DFT results

DFT-r2SCAN run on AsBeHSr (P3m1, #156) finished: density of states effective mass for electrons = 1.6 m_0, effective conduction band density of states (300 K) = 5.3e+19 per cm³, spacing of the two lowest CBs = 1.53 eV, hole effective mass mp* = 0.82 m_0, DOS effective mass m*_DOS (holes) = 1.1 m_0, valence band effective density of states Nv at 300 K = 3.1e+19 per cm³
DFT-r2SCAN run on lithium iridium silver hydride LiIrAg2H6 (P-3m1, #164) finished: density of states effective mass for electrons = 1.1 m_0, effective conduction band density of states (300 K) = 2.9e+19 per cm³, spacing of the two lowest CBs = 1.29 eV, hole effective mass mp* = 0.75 m_0, DOS effective mass m*_DOS (holes) = 1.3 m_0, valence band effective density of states Nv at 300 K = 3.5e+19 per cm³
r2SCAN+rVV10 run on C4H6N4O4 (P-1) finished: density of states effective mass for electrons = 7.2 m_0, effective conduction band density of states (300 K) = 4.8e+20 per cm³, spacing of the two lowest CBs = 0.16 eV, hole effective mass mp* = 9.7 m_0, DOS effective mass m*_DOS (holes) = 11 m_0, valence band effective density of states Nv at 300 K = 9.6e+20 per cm³
r2SCAN+rVV10 run on C7H6ClNS (P-1, #2) finished: density of states effective mass for electrons = 8.0 m_0, effective conduction band density of states (300 K) = 5.6e+20 per cm³, spacing of the two lowest CBs = 0.07 eV, hole effective mass mp* = 12 m_0, DOS effective mass m*_DOS (holes) = 11 m_0, valence band effective density of states Nv at 300 K = 9.4e+20 per cm³
DFT-r2SCAN run on potassium thallium actinium oxide K2TlAcO4 (P2/m, #10) finished: density of states effective mass for electrons = 0.36 m_0, effective conduction band density of states (300 K) = 5.3e+18 per cm³, spacing of the two lowest CBs = 3.49 eV, hole effective mass mp* = 2.6 m_0, DOS effective mass m*_DOS (holes) = 2.6 m_0, valence band effective density of states Nv at 300 K = 1e+20 per cm³
r2SCAN+U+rVV10 run on francium lithium molybdenum bromide Fr2LiMoBr6 (Fm-3m, #225) finished: density of states effective mass for electrons = 0.99 m_0, effective conduction band density of states (300 K) = 2.5e+19 per cm³, spacing of the two lowest conduction bands in the spin channel of the CBM = 0.30 eV, hole effective mass mp* = 2.6 m_0, DOS effective mass m*_DOS (holes) = 3.3 m_0, valence band effective density of states Nv at 300 K = 1.5e+20 per cm³
DFT-r2SCAN run on Na3SbS3 (sodium thioantimonite) (P2_13, #198) finished: density of states effective mass for electrons = 4.8 m_0, effective conduction band density of states (300 K) = 2.7e+20 per cm³, spacing of the two lowest CBs = 0.00 eV, hole effective mass mp* = 6.4 m_0, DOS effective mass m*_DOS (holes) = 17 m_0, valence band effective density of states Nv at 300 K = 1.8e+21 per cm³
r2SCAN+rVV10 run on thallium lanthanum neptunium selenide Tl2LaNpSe4 (P2/m, #10) finished: density of states effective mass for electrons = 1.9 m_0, effective conduction band density of states (300 K) = 6.5e+19 per cm³, spacing of the two lowest conduction bands in the spin channel of the CBM = 0.09 eV, hole effective mass mp* = 0.91 m_0, DOS effective mass m*_DOS (holes) = 3.6 m_0, valence band effective density of states Nv at 300 K = 1.7e+20 per cm³
DFT-r2SCAN run on Rb2Mo(IO3)6 (R-3) finished: density of states effective mass for electrons = 18 m_0, effective conduction band density of states (300 K) = 1.9e+21 per cm³, spacing of the two lowest conduction bands in the spin channel of the CBM = 0.73 eV, DOS effective mass m*_DOS (holes) = 21 m_0, valence band effective density of states Nv at 300 K = 2.4e+21 per cm³, energy separation to the next valence band of the same spin = 0.00 eV
DFT-r2SCAN run on Eu2Hf2O7 (Fd-3m) finished: density of states effective mass for electrons = 4.3 m_0, effective conduction band density of states (300 K) = 2.2e+20 per cm³, spacing of the two lowest conduction bands in the spin channel of the CBM = 0.04 eV, spin splitting between the conduction band edges = 3.53 eV, hole effective mass mp* = 4.0 m_0, DOS effective mass m*_DOS (holes) = 4.7 m_0
r2SCAN+rVV10 run on potassium gadolinium cadmium telluride KGdCdTe3 (Cmcm, #63) finished: density of states effective mass for electrons = 24 m_0, effective conduction band density of states (300 K) = 3e+21 per cm³, spacing of the two lowest conduction bands in the spin channel of the CBM = 0.00 eV, hole effective mass mp* = 0.57 m_0, DOS effective mass m*_DOS (holes) = 0.85 m_0, valence band effective density of states Nv at 300 K = 2e+19 per cm³
r2SCAN+U run on F6GeMn (P2_1/c, #14) finished: density of states effective mass for electrons = 0.60 m_0, effective conduction band density of states (300 K) = 1.2e+19 per cm³, spacing of the two lowest conduction bands in the spin channel of the CBM = 1.42 eV, hole effective mass mp* = 4.5 m_0, DOS effective mass m*_DOS (holes) = 6.4 m_0, valence band effective density of states Nv at 300 K = 4e+20 per cm³